Computed values

[r2SCAN on r2SCAN+rVV10 geometries] adsorbate-free Cu(111), surface Cu atom (bonded to H and 9 Cu, and to C of the adsorbate; 0.4 Å above the adsorbate-free surface's top heavy atom) beside the adsorbed product of the step C5H5* → C5H4* + H* (earlier: Cp is adsorbed alone), areal coverage of 1.14 per square nanometer (remark: the product may have lower forms): initial-state Bader charge of Cu (no core hole) = 0.26 e, Bader charge of Cu with the core hole (hole charge included) = 0.75 e